DFT results

* clean (010)-oriented NiSi surface (Pnma convention, b shorter than a and c), surface Ni atom (bonded to 4 Si, and to C and Pt of the adsorbate; 0.3 Å above the adsorbate-free surface's top heavy atom) beside reacted Pt(MeCp)Me3 (split into C2H6Pt (on Ni and Si), C6H7 (on Ni and Si) and CH3 (on Si)), adsorbed at a surface density of 0.89 × 10¹⁴ per cm²: RPBE ΔSCF on r2SCAN+rVV10 geometries (remark: its lab check passed, but had no case like this; the thin slab distorts; the surface is metastable, as it has a lower form; its calibration, in a metal, may not carry over; other products may be lower) Ni 2p3/2 core-level binding energy (CLBE, Fermi-level reference, aligned to one measured peak) 852.84 eV